{"formula": "gaseous Ti(SMe)4", "case": "name: tetrakis(methanethiolato)titanium", "xc": "B2GP-PLYP-D3(BJ)//ωB97X-D3(BJ)", "remark": "not checked against measurements", "vertical ionization energy [eV]": 8.60, "adiabatic ionization energy (the cation is rearranged) [eV]": 7.94, "vertical electron affinity [eV]": 1.06, "adiabatic electron affinity [eV]": 1.65, "anion vertical detachment energy [eV]": 1.95}
{"formula": "gaseous PbO", "case": "name: lead monoxide", "xc": "CCSD(T)//ωB97X-D3(BJ)", "remark": "not checked against measurements", "vertical ionization energy [eV]": 9.71, "adiabatic ionization energy [eV]": 9.35, "vertical electron affinity [eV]": 0.61, "adiabatic electron affinity [eV]": 0.74, "anion vertical detachment energy [eV]": 0.72}
{"formula": "gaseous SO2Br", "case": "name: bromodioxosulfur", "xc": "CCSD(T)//ωB97X-D3(BJ)", "remark": "not checked against measurements", "vertical ionization energy [eV]": 10.57, "adiabatic ionization energy (the cation is rearranged) [eV]": 9.66, "vertical electron affinity [eV]": 3.33, "adiabatic electron affinity [eV]": 4.17, "anion vertical detachment energy [eV]": 4.31}
{"formula": "gaseous LiBr", "case": "name: lithium bromide", "xc": "B2GP-PLYP-D3(BJ)//ωB97X-D3(BJ)", "remark": "not checked against measurements", "vertical ionization energy [eV]": 9.19, "adiabatic ionization energy [eV]": 8.95, "vertical electron affinity [eV]": 0.61, "adiabatic electron affinity [eV]": 0.66, "anion vertical detachment energy [eV]": 0.69}
{"formula": "gaseous V(SH)3", "case": "name: tris(sulfanyl)vanadium", "xc": "ωB97M-V//ωB97X-D3(BJ)", "remark": "not checked against measurements; spin-contaminated", "vertical ionization energy [eV]": 8.86}
{"formula": "gaseous AlMe(NH2)", "case": "name: amido(methyl)aluminium", "xc": "r²SCAN-D4//ωB97X-D3(BJ)", "remark": "not checked against measurements", "vertical ionization energy [eV]": 7.40, "adiabatic ionization energy [eV]": 6.53, "vertical electron affinity [eV]": 0.48, "adiabatic electron affinity [eV]": 0.77, "anion vertical detachment energy [eV]": 0.99}
{"formula": "gaseous SiCl3(OPh)", "case": "name: trichloro(phenoxy)silane", "xc": "B2GP-PLYP-D3(BJ)//ωB97X-D3(BJ)", "remark": "not checked against measurements", "vertical ionization energy [eV]": 9.15, "adiabatic ionization energy [eV]": 8.61, "adiabatic electron affinity [eV]": 0.48, "anion vertical detachment energy [eV]": 2.67}
{"formula": "gaseous Zn(NEtMe)", "case": "name: (ethylmethylamido)zinc", "xc": "ωB97M-V//ωB97X-D3(BJ)", "remark": "not checked against measurements", "vertical ionization energy [eV]": 7.41, "vertical electron affinity [eV]": 1.14, "adiabatic electron affinity [eV]": 1.38, "anion vertical detachment energy [eV]": 1.65}